DFT results

formula, functional, shortest bond from adsorbate Si to surface Ru [Å], shortest bond from adsorbate Cl to surface Ru [Å], C-H bond length within the adsorbate [Å], C-Si bond length within the adsorbate [Å], Si-Cl bond length within the adsorbate [Å]
SiCl2CH3/Ru(0001), rev-vdW-DF2, 2.30, 2.52, 1.10, 1.87, 2.22